Calculated properties

With LAK on r2SCAN geometries, we obtain for cubic BN (F-43m) doped with C on 3.12% of the B sites (2.7×10²¹ cm⁻³) (regular array of uncharged dopant atoms, r2SCAN-optimized cell of the undoped host, site point group 3m, spin-orbit effects omitted) (remark: not checked against measurements; the valence band edge is ill-defined) a theoretical mean energy of the majority-spin impurity band in the gap (above the valence band edge) of 3.52 eV, a theoretical bottom of the majority-spin impurity band in the gap (above the valence band edge) of 3.22 eV, a theoretical top of the majority-spin impurity band in the gap (above the valence band edge) of 3.64 eV, a filling of the majority-spin impurity band in the gap of 100 %, a share on C of the majority-spin impurity band in the gap of 46 % and a share on C's neighbors of the majority-spin impurity band in the gap of 33 %.